Calculated properties

Experimentally, unstrained SrTiO3 (Pm-3m) has an electronic permittivity of 6.1 (refractive index squared). We ran DFT-LDA on cubic SrTiO3 [Pm-3m] (+2.4% uniaxial strain along [111]) and found that its lowest zone-center optical phonon frequency (negative if imaginary) is -83.14 1/cm and its average high-frequency dielectric constant is 6.425.
We ran DFT (PBE) on Ba2HfS4 [I4/mmm] (-1.5% biaxial strain in the (100) plane) and found that its E(ε) − E(0) is 5.434 meV per atom and its mean in-plane stress σ_∥ (positive = tensile) is -2.162 GPa.
We ran PBE0@PBE on a 2D slab of ordered WSe1.5Te0.5 (+2.25% in-plane uniaxial strain perpendicular to the shortest lattice vector, other dimensions fixed) and found that its computed VBM–CBM gap is 2.38 eV.
We ran PET-OMat-S (machine-learned potential) on Si2N2O [Cmc21] (-1% uniaxial strain along [100]) (remark: without LO-TO splitting) and found that its top zone-centre optical mode is 1064 1/cm.
We ran DFT (PBE) on ordered In0.25Ga0.75Sb [P3m1] (remark: doubtful) and found that its elastic stiffness coefficient c44 is 20.67 GPa, its ν_H is 0.269, its Vickers hardness (empirical model) is 3.448 GPa, its polycrystalline P-wave velocity is 3.700 km s⁻¹, its transverse wave speed c_T in a polycrystalline solid is 2.081 km s⁻¹ and its elastic Debye temperature θ_D is 217.3 K.
We ran DFT-LDA on romarchite (SnO) (remark: without LO-TO splitting) and found that its top zone-centre optical mode is 473 1/cm.
We ran DFT (PBE) on Co7Ti4Ge6 [Im-3m] (at p = 6 GPa) (remark: doubtful) and found that its density of states within about 0.4 eV of the Fermi energy is 0.580 states/eV per atom.
When ψ-In2Au3 ((0001) plane strained biaxially by +2%, remaining dimensions unchanged) is calculated with DFT (PBE) (remark: doubtful), the E(ε) − E(0) is 9.154 meV per atom.